First-principles data

Task: estimate the r2SCAN + SOC + a Boltzmann size-effect model result for C40 NbSi2 (space group P6222) (averaged over orientations, single crystal with fully diffuse surfaces) (remark: not checked against measurements; its bulk resistivity comes from a calculation that missed its lab check).
Answer: square-wire resistivity at 295 K (5 nm wide) 76.2 μΩ cm, square-wire resistivity at 295 K (10 nm wide) 54.7 μΩ cm, square-wire resistivity at 295 K (20 nm wide) 43.9 μΩ cm and square-wire resistivity at 295 K (50 nm wide) 37.6 μΩ cm

Q: What does harmonic transition-state theory on RPBE//rev-vdW-DF2 give for the decomposition of surface-bound SiCl4 to surface-bound SiCl3 and chlorine adatom on W(110) (remark: the saddle is mainly another motion than the bond's breaking)?
A: The log10 of the backward rate constant in s⁻¹ (300 °C, per site at unit coverages) is -10.2 and the log10 of the reaction probability per collision from the gas (300 °C) is -10.4.

Q: What does HSE06 give for a Mg substitutional on Ge in α-GeSe (space group Pnma) (μi = μi(pure element) for every species) (remark: not checked against measurements)?
A: The formation energy with Fermi level in mid gap is -1.57 eV, the most stable charge with Fermi level in mid gap is 0.00 e and the formation energy with Fermi level at valence band top (charge 0) is -1.57 eV.

Task: estimate the transition-state theory on RPBE//r2SCAN+rVV10 result for the reaction AsH3(g) → AsH2* + H* (dissociative adsorption) at the two atoms of one dimer (bare Si and bare Si) on bare Si(001)-2×1 surface (surface supercell of 2.36 nm²) (remark: r2SCAN+rVV10 missed its lab check on barriers).
Answer: log10 of the rate constant of crossing the barrier in s⁻¹ (from the adsorbed state, 800 °C) 10.5 and log10 of the rate constant of crossing the barrier in s⁻¹ (from the adsorbed state, 1000 °C) 10.9

Q: What does r2SCAN on r2SCAN+rVV10 geometries give for a Mo atom (in HMoO3; bonded to 3 O, and to 2 O of the surface) of the adsorbed product of the step O-MoO2Cl* + H2O → O-MoO2(OH)* + HCl (earlier: MoO2Cl2 binds at O-H and loses Cl as HCl) on hydroxylated (-111) face of monoclinic-phase HfO2 bearing 2.3 terminal and 2.3 bridging OH groups per square nanometer (at a coverage of 0.76/nm²) (remark: the product may have lower forms; less sure, as electrons probably drifted into a level that the hole pulls down)?
A: The Bader charge of Mo (with the core hole, counting its charge) is 2.44 e and the adsorbate's gain of Bader electrons with the core hole (which overstates the charge transfer) is 0.63.

Task: estimate the LAK on r2SCAN geometries result for an O atom (bonded to 2 In and 2 Ga at 1.88 to 2.34 Å) in a-InGaZnO4 at a low density of 5.53 g/cm³ (defect-free, melt-quenched sample 3) (remark: such values missed their lab check; a learned potential made the glass; the sign means little, as η is near 1).
Answer: quadrupole coupling C_Q of ¹⁷O 1.60 MHz

Q: What does optB88-vdW//rev-vdW-DF2 give for the reaction Al(CH2CHCH2)(N(CH3)2)* → Al(N(CH3)2)* + CH2CHCH2* on Al/Rh-terminated RhAl(110) (remark: the same calculation in rev-vdW-DF2 missed its lab check)?
A: The activation barrier from the adsorbed reactant is 0.72 eV.

Task: estimate the HSE06 (relaxed in HSE06) result for the fluorine-on-oxygen substitutional defect in amorphous indium-gallium-zinc oxide (In:Ga:Zn molar ratio of 2:3:1) (at the oxygen site bound to gallium at 1.87 and 2.04 Å and to indium at 2.26 and 2.41 Å prior to defect formation) (remark: a learned potential made the glass; not checked against measurements; one site in one model; may include the glass's own relaxation).
Answer: transition level below conduction band (+1/-1) -0.82 eV

Q: What does r2SCAN+rVV10//rev-vdW-DF2 give for the surface reaction Co(PF3)4_ads → Co(PF3)3_ads + PF3_ads at the Al/Co-terminated (110) surface of CoAl (remark: the same calculation in rev-vdW-DF2 missed its lab check; the energy of spin polarization is rev-vdW-DF2's; the slab's lower magnetic state isn't used)?
A: The activation barrier from the adsorbed reactant is 0.39 eV.

Task: estimate the HSE06 result for a N substitutional on O paired with an Al substitutional on In in bixbyite In2O3 (space group Ia-3) (most stable configuration of each charge state) (remark: the supercell may bias an open shell's anisotropy; not checked against measurements).
Answer: change in formation energy at a hydrostatic volume change of -1.5% (charge +2, Fermi level at the valence band top) -32 meV, change in formation energy at a hydrostatic volume change of +1.5% (charge +2, Fermi level at the valence band top) 21 meV, change in formation energy at -2% biaxial strain in the (001) plane in the most favourable orientation (charge +2, Fermi level at the valence band top) -213 meV, change in formation energy at +2% biaxial strain in the (001) plane in the most favourable orientation (charge +2, Fermi level at the valence band top) -42 meV, change in formation energy at -1% strain under uniaxial stress along [110] in the most favourable orientation (charge +2, Fermi level at the valence band top) -59 meV and change in formation energy at +1% strain under uniaxial stress along [110] in the most favourable orientation (charge +2, Fermi level at the valence band top) -56 meV

Task: estimate the r2SCAN+rVV10 result for a Pca2_1 ZrO2 (111) slab in vacuum (5 cation layers) (bulk P along [001], 1 surface oxygen per face per 46 Å² cell replaced, each by 2 fluorine atoms) (remark: not checked against measurements; it may have no barrier to the lower form; only metastable; the k-mesh can miss a band edge).
Answer: ionisation energy (polarization's positive face) 6.88 eV, ionisation energy (polarization's negative face) 8.13 eV, electron affinity (polarization's positive face) 3.39 eV, electron affinity (polarization's negative face) 4.65 eV and theoretical band gap (counting any surface states) 3.48 eV

Q: What does optB88-vdW//r2SCAN+rVV10 give for the reaction SiMe3(NMe2) → C5H14NSi* + H* (by C-H scission, with the H going to the surface's N; SiMe3(NMe2) = (dimethylamino)trimethylsilane) on clean (100) surface of TiN (supercell area of 1.16 nm²) (remark: not checked against measurements)?
A: The reaction energy (from the separated reactants to the adsorbed products) is -0.11 eV.